First-principles data

[optB88-vdW] SnHfS4 [R3m]: formation energy per atom = -1.05 eV per atom
[DFT (PBEsol)] Zr2TaC2 [C2/c]: minimum optical phonon frequency ω_min at the Γ point (imaginary modes negative) = 124.3 cm^-1, λ_ep = 0.317, electron MFP at room temperature = 7.909 nm
[r2SCAN+D3(BJ)] CuSeO3 [P-1], at 2 GPa (remark: not the ground state; without LO-TO splitting): highest Γ-point phonon frequency = 814 cm^-1
[DFT (PBEsol)] KHBrI [P1]: ρ_calc = 2.754 g cm⁻³, mean distance to the closest neighbouring atom = 2.152 angstrom, average Br nearest-neighbor distance = 1.550 angstrom